{"formula": "GaAl7N8", "sg": "Cm", "case": "Mg on Al's site, site 2a at 0.09 0 0.67", "xc": "HSE06", "remark": "further charges may be stable", "luminescence band width at 300 K for capture of an electron by the defect with charge 0 [eV]": 0.56}
{"formula": "TmMoO4F", "sg": "No. 12", "case": "S_F defect", "xc": "r2SCAN with HSE06 band edges", "remark": "further charges may be stable", "free-to-bound emission linewidth at 300 K (hole capture in charge state -1) [eV]": 0.65}
{"formula": "boron subarsenide (B6As)", "case": "S_As defect", "xc": "r2SCAN with HSE06 band edges", "free-to-bound emission linewidth at 300 K (hole capture in charge state 0) [eV]": 0.35}
{"formula": "Cs3Pr2PmS6", "sg": "No. 12", "case": "Cs_Pr defect", "xc": "r2SCAN+rVV10 with HSE06 band edges", "remark": "further charges may be stable", "luminescence band width at 300 K for capture of an electron by the defect with charge -1 [eV]": 0.40}
{"formula": "wurtz-kesterite Li2ZnSnSe4", "case": "Al_Sn defect", "xc": "r2SCAN with HSE06 band edges", "luminescence band width at 300 K for capture of an electron by the defect with charge 0 [eV]": 0.47}
{"formula": "BaAgScS3", "sg": "No. 62", "case": "Sc_Ba defect", "xc": "r2SCAN with HSE06 band edges", "remark": "further charges may be stable", "free-to-bound emission linewidth at 300 K (hole capture in charge state 0) [eV]": 0.31}
{"formula": "BaZnGaF7", "sg": "No. 14", "case": "V_F defect, site multiplicity 4, Wyckoff letter e, coordinates 0.02 0.52 0.73", "xc": "r2SCAN with HSE06 band edges", "remark": "further charges may be stable", "free-to-bound emission linewidth at 300 K (hole capture in charge state -1) [eV]": 0.87}
{"formula": "AlN", "sg": "Fm-3m", "case": "Ti on Al's site", "xc": "r2SCAN with HSE06 band edges", "luminescence band width at 300 K for capture of an electron by the defect with charge +1 [eV]": 0.65}
{"formula": "Zn2As2O7", "sg": "No. 15", "case": "N_O defect, 8f site at (0.13, 0.5, 0.77)", "xc": "r2SCAN with HSE06 band edges", "luminescence band width at 300 K for capture of an electron by the defect with charge 0 [eV]": 0.63}
{"formula": "Ga2AlN3", "sg": "No. 44", "case": "N_Al defect", "xc": "r2SCAN with HSE06 band edges", "free-to-bound emission linewidth at 300 K (hole capture in charge state 0) [eV]": 0.65}
{"formula": "LuYO2(O2)", "sg": "Cm", "case": "Y vacancy", "xc": "r2SCAN with HSE06 band edges", "remark": "further charges may be stable", "luminescence band width at 300 K for capture of an electron by the defect with charge -2 [eV]": 0.80}
{"formula": "α-GeTe", "sg": "No. 160", "case": "B_i defect", "xc": "r2SCAN+rVV10 with HSE06 band edges", "remark": "further charges may be stable", "luminescence band width at 300 K for capture of an electron by the defect with charge 0 [eV]": 0.16}
{"formula": "Na14Cd2O9", "sg": "P-3", "case": "Na vacancy, site 2c at 0 0 0.25", "xc": "r2SCAN with HSE06 band edges", "remark": "further charges may be stable", "luminescence band width at 300 K for capture of an electron by the defect with charge 0 [eV]": 0.52}
{"formula": "Tm3B5O12", "sg": "No. 53", "case": "V_O defect, 4h site at (0, 0.24, 0.93)", "xc": "r2SCAN with HSE06 band edges", "remark": "further charges may be stable", "free-to-bound emission linewidth at 300 K (hole capture in charge state 0) [eV]": 0.93}
{"formula": "Sr9Cu2Zn4O14", "sg": "No. 12", "case": "V_Cu defect", "xc": "r2SCAN with HSE06 band edges", "luminescence band width at 300 K for capture of an electron by the defect with charge 0 [eV]": 0.53}
{"formula": "LiN3", "sg": "C2/m", "case": "C on N's site, site 2d at 0 0.5 0.5", "xc": "r2SCAN with HSE06 band edges", "remark": "further charges may be stable", "luminescence band width at 300 K for capture of an electron by the defect with charge 0 [eV]": 0.67}